* ordered AlOI₀.₇₅Br₀.₂₅ (#8): rVV10 lowest zone-centre optic mode frequency (negative when imaginary) -59.86 cm^-1
* ordered Sc₀.₃₇₅In₀.₃₇₅Ga₀.₂₅N (#10): PET-OMat-S+D3(BJ) (machine-learned potential) lowest zone-centre optic mode frequency (negative when imaginary) 68.88 cm^-1
* Zr₂As (#139), at 8 GPa: DFT-HSE06 lowest zone-centre optic mode frequency (negative when imaginary) 102.5 cm^-1
* AlB2-type ZrB₂ (#191), -2.4% uniaxial strain along [1-100], other dimensions held: SevenNet-l3i5 (machine-learned potential) lowest zone-centre optic mode frequency (negative when imaginary) 349.9 cm^-1